DFT results

[r²SCAN] Zr2NiGeSi (C2/m): volume = 16.4 Å³ per atom
[r²SCAN] trigonal Zr6PdSn (P3): volume = 21.3 Å³ per atom
[HSE06] orthorhombic Ni2CuIn5 (Imm2), at 8 gigapascals: volume = 17.8 Å³ per atom
[PBEsol] cubic BeSe2 (Pa-3), at 2 gigapascals: volume = 16.4 Å³ per atom
[GFN1-xTB (tight binding)] rhombohedral InGa3Al3P7 (R3m): volume = 22.4 Å³ per atom
[vdW-DF3-opt2] trigonal Hf2MoSiC4 (P3m1): volume = 13.7 Å³ per atom
[r²SCAN] TiNb3CN3 (R3m), -3% biaxial strain in the (10-10) plane: volume = 10.2 Å³ per atom
[PBEsol] tetragonal FePt5Zn4 (P4/mmm): volume = 13.9 Å³ per atom
[PBEsol] orthorhombic Fe5Ni6Al (Immm): volume = 10.9 Å³ per atom
[r²SCAN+rVV10] trigonal TiMo3Se2Te6 (P3m1), -0.5% isotropic strain within the (0001) plane: volume = 24.7 Å³ per atom
[r²SCAN] tetragonal PbHgZnTe3 (I4mm), at 1 gigapascals: volume = 28.5 Å³ per atom
[PET-OMat-S (machine-learned potential)] Nb3CoNi2Si3 (P3m1), +0.5% biaxial strain in the (0001) plane: volume = 15.4 Å³ per atom